Task: estimate the r²SCAN+rVV10 with HSE06 band edges result for Pt3Sn(111) in contact with MgSiN2(100).
Answer: Φ_Bn 3.79 eV

Q: What does r²SCAN with HSE06 band edges give for NiSi on a Si(111) substrate, with segregated In (remark: this method failed its lab check)?
A: The Φ_Bn is 0.61 eV and the Φ_Bp is 0.51 eV.

Task: estimate the DFT-r2SCAN result for Ge(001)/NiGe(212) heterointerface with Al atoms occupying Ge sites (1.55·10¹⁴ at./cm²) (remark: the Fermi level reaches a band edge; an idealized interface; this method failed its lab check).
Answer: Schottky barrier height for electrons, φ_Bn 0.36 eV and p-type SBH 0.00 eV

Q: What does r²SCAN+rVV10 with HSE06 band edges give for a Mo(110) contact to single-layer HfS2 (remark: the sheet didn't stay whole; this method failed a lab check: a barrier's change between two contacts, against spectra)?
A: The Φ_Bn is 0.443 eV and the Φ_Bp is 1.61 eV.